First-principles data

## La₂Zn₃In₂ (C2/m)
DFT-r2SCAN results
DOS at E_F: 0.50 per eV per atom

## Sr₃Rh₂Cu (R3̄c)
DFT-r2SCAN results
DOS at E_F: 0.61 per eV per atom

## Fe₃Al (triiron aluminide) (R3̄m)
DFT-r2SCAN results
DOS at E_F: 0.45 per eV per atom

## Sr2MnIr4Ge3 (P-4m2)
DFT-r2SCAN results
DOS at E_F: 0.34 per eV per atom

## NdNi2B2C (I4/mmm)
DFT-r2SCAN results
DOS at E_F: 0.36 per eV per atom

## FePt₂Cu (I4/mmm)
DFT-r2SCAN results
DOS at E_F: 0.40 per eV per atom

## BaSn₂Bi (Cmcm)
r2SCAN+rVV10 results
DOS at E_F: 0.57 per eV per atom

## Sc₂MgCu₃ (P3̄m1)
DFT-r2SCAN results
DOS at E_F: 0.60 per eV per atom

## Pd8Al2Sb (C2/m)
DFT-r2SCAN results
DOS at E_F: 0.37 per eV per atom

## Ta₅Mo₄Pd (P4/mmm)
DFT-r2SCAN results
DOS at E_F: 0.64 per eV per atom

## Zr2CSe (R3m)
DFT-r2SCAN results
DOS at E_F: 0.11 per eV per atom

## Ce₂U₃O₁₀ (P1̄)
r2SCAN+U results
DOS at E_F: 0.43 per eV per atom

## Li6Sb2S7 (C2/m)
DFT-r2SCAN results
DOS at E_F: 0.062 per eV per atom

## Y₃RhSe₂ (Immm)
DFT-r2SCAN results
DOS at E_F: 0.50 per eV per atom

## RuIrGaGe (F-43m)
DFT-r2SCAN results
DOS at E_F: 0.12 per eV per atom

## BaCu₄As₂ (R3̄m)
DFT-r2SCAN results
DOS at E_F: 0.22 per eV per atom